Computed values

r2SCAN+rVV10 run on Zr(NMe2)4 adsorbed on bare Ru(0001), molecularly adsorbed at 0.99 per nm² finished: shortest Zr-Ru bond length between adsorbate and surface = 2.86 Å, shortest N-Ru bond length between adsorbate and surface = 2.22 Å, largest change in d(Zr–N) from the free to the adsorbed molecule = 0.109 Å, largest change in d(C–N) from the free to the adsorbed molecule = 0.020 Å, largest change in d(C–H) from the free to the adsorbed molecule = 0.020 Å